First-principles data

Compound	Space group	Functional	Phonon-limited resistivity at 300 K along the best direction [μΩ cm]	Ratio of the highest to the lowest resistivity by direction	Phonon-limited resistivity at 77 K by Ziman's formula [μΩ cm]	Rise of the phonon-limited resistivity with temperature at 300 K [% per K]	Drude lifetime of the electrons at 300 K [fs]	Plasma energy in PBEsol [eV]
Ce2 Ge1 Si3	P-6m2, no. 187	DFT (PBEsol)	19.15	2.73	3.55	0.38	18.8	3.27